Computed values

We ran HSE12s on the (100) facet of HCdOF (No. 31) (12.1 Å slab) and found that its ionization potential is 7.7 eV.
We ran LDA on the (010) facet of SnGe<sub>2</sub>SeTe<sub>2</sub> (No. 8) (4.2 Å slab) and found that its ionization potential is 4.8 eV.
When the (001) surface of InHBr (C2/m) (4.5 Å film) is calculated with HSE06, the ionization potential is 6.0 eV.
We ran HSE06@PBE on the (010) facet of TaNbO<sub>5</sub> (No. 11) (7.7 Å slab) and found that its ionization potential is 7.7 eV.
When the (001) facet of Cs<sub>2</sub>AgCl (No. 63) (9.8 Å slab) is calculated with PBEsol, the ionization potential is 2.1 eV.
We ran r²SCAN on the (101) facet of scheelite lithium lutetium fluoride (9.2 Å slab) and found that its ionization potential is 8.3 eV.
When the (110) facet of ordered Ba<sub>0.5</sub>Ca<sub>1.5</sub>Ge (No. 26) (13.0 Å slab) is calculated with HSE12+SOC, the ionization potential is 2.6 eV.
When the (110) facet of potassium hexabromoosmate (K<sub>2</sub>OsBr<sub>6</sub>) (No. 12) (11.7 Å slab) is calculated with r²SCAN, the ionization potential is 5.5 eV.
We ran HISS on the (010) facet of Cd<sub>3</sub>HgSeTe<sub>3</sub> (No. 8) (6.8 Å slab) and found that its ionization potential is 6.0 eV.
We ran sX-LDA on the (001) facet of RbSb (No. 19) (6.4 Å slab) and found that its ionization potential is 2.5 eV.
We ran HSE06 on a freestanding sheet of nickel phosphorus triselenide (NiPSe<sub>3</sub>) (No. 12) (2-layer slab) (remark: not the ground state) and found that its ionization potential is 5.7 eV.
We ran r²SCAN on the (11-20) facet of HgZn<sub>2</sub>S<sub>3</sub> (No. 160) (3.9 Å slab) and found that its ionization potential is 6.2 eV.
When the (110) surface of Cd2ZnSe3 (Cmc21) (12.3 Å film) is calculated with HSE12, the ionization potential is 6.5 eV.
When the (100) surface of MgHg4STe4 (I-4m2) (6.8 Å film) is calculated with HSE06, the ionization potential is 5.5 eV.
When the (10-11) facet of lanthanum yttrium oxide (LaYO<sub>3</sub>) (No. 191) (12.1 Å slab) is calculated with HSE06, the ionization potential is 4.8 eV.
When the (11-20) facet of Sn<sub>2</sub>Ge<sub>3</sub>SeTe<sub>4</sub> (No. 160) (4.3 Å slab) is calculated with PBEsol, the ionization potential is 4.6 eV.